Calculated properties

Ni8Rh (I4/mmm) | r²SCAN + spin-orbit coupling | orbital moments (spins along c, Rh) 0.071 μB | orbital moments (spins along a, Rh) 0.068 μB
skippenite (Bi$_{2}$TeSe$_{2}$), holes | r²SCAN + spin-orbit coupling (remark: The undoped crystal's own electrons and holes change the coefficient by 10 μV/K or more up to 10¹⁹ per cm³ at 300 K, up to 10²⁰ at 600 K and up to 10²⁰ at 900 K, and the second set's often at heavier doping and lower temperature too. Those values, of which some even have their sign reversed, hang on the gap, and on giving electrons and holes the same relaxation time. r2SCAN usually makes a gap too narrow. HSE06 gives these bands a gap of 0.19 eV) | Seebeck coefficient at 600 K (doping 1e+18 per cm³) -38 μV/K
tetragonal YOF, interstitial F (F$_{\mathrm{i}}$), in the growth that favours it most | r²SCAN with HSE06 band edges (remark: further charges may be stable) | formation energy with Fermi level in mid gap 0.02 eV
CaMg5Bi4 (P-3m1), holes | r²SCAN + spin-orbit coupling (remark: The undoped crystal's own electrons and holes change the coefficient by 10 μV/K or more up to 10¹⁹ per cm³ at 300 K, up to 10²⁰ at 600 K and up to 10²⁰ at 900 K, and the second set's often at heavier doping and lower temperature too. Those values, of which some even have their sign reversed, hang on the gap, and on giving electrons and holes the same relaxation time. r2SCAN usually makes a gap too narrow. HSE06 gives these bands no gap) | highest power factor over relaxation time (600 K) 8.2 ×10¹⁰ W/(m K² s) | highest power factor over relaxation time (900 K) 14 ×10¹⁰ W/(m K² s)
Ti$_{3}$Nb$_{3}$Ir$_{2}$ (R32, No. 155), 193Ir Mössbauer spectroscopy | r2SCAN | quadrupole splitting (Ir) -0.18 mm/s | field gradient Vzz (Ir) -1.15 ×10²¹ V/m² | field gradient's asymmetry (Ir) 0.00
PbBrF (001) [P4/nmm] on a GaGeTe (0001) [R-3m] substrate | r²SCAN+rVV10 with HSE06 band edges (remark: this method missed its lab check) | conduction offset (film less substrate) -0.53 eV
ZnS (P63mc) | r2SCAN | hole Frohlich coupling 1.20 | hole polaron binding 52 meV | hole polaron mass 1.7 m_e
Hf$_{2}$ZrSe$_{6}$ (C2/m, No. 12) | r²SCAN + spin-orbit coupling (remark: The undoped crystal's own electrons and holes change the coefficient by 10 μV/K or more up to 10¹⁸ per cm³ at 600 K and up to 10¹⁹ at 900 K, and the second set's often at heavier doping and lower temperature too. Those values hang on the gap, and on giving electrons and holes the same relaxation time. r2SCAN usually makes a gap too narrow. HSE06 gives these bands a gap of 0.77 eV) | undoped Seebeck coefficient (600 K) -4 μV/K
Sr2TiSnO6 (C2/m), electrons | HSE06 + spin-orbit coupling | Seebeck coefficient at 300 K (doping 1e+20 per cm³) -90 μV/K | Seebeck coefficient at 300 K (doping 1e+21 per cm³) -91 μV/K
P-31m Ta2N(10-10) on P3121 GaPO4(10-10) | r²SCAN+rVV10 | interface dipole 0.30 eV
FeTi3S6 (R-3) | r2SCAN | spin wave stiffness 830 meV Å² | exchange stiffness 4.3 pJ/m
BaZrN$_{2}$ (P4/nmm, No. 129) | HSE06 + spin-orbit coupling | undoped carriers of each sign (900 K) 3.4e+14 per cm³
Ag$_{2}$W$_{2}$O$_{7}$ (P-1, No. 2), W vacancy (VW), site 2i at 0.23 0.25 0.72, in equilibrium with the phases into which the crystal would decompose | r²SCAN with HSE06 band edges | formation energy with Fermi level in mid gap 3.28 eV
ordered Mg$_{0.2}$Hg$_{0.8}$S (I-4m2, No. 119), holes | HSE06 + spin-orbit coupling | Seebeck coefficient at 600 K (doping 1e+18 per cm³) 648 μV/K | Seebeck coefficient at 600 K (doping 1e+19 per cm³) 450 μV/K | Seebeck coefficient at 600 K (doping 1e+20 per cm³) 256 μV/K | Seebeck coefficient at 600 K (doping 1e+21 per cm³) 94 μV/K
CoRh$_{5}$Pt$_{6}$ (Immm, No. 71) | r²SCAN + spin-orbit coupling | orbital moments (spins along c, Co) 0.066 μB
Ir (111)/LiTaO$_{3}$ (11−20) interface | r²SCAN+rVV10 (remark: this method failed a lab check: a work of adhesion's change between two substrates) | work of separation 1.32 J/m² | work of adhesion (at most twice the metal's surface energy) 1.32 J/m² | contact angle 124 degrees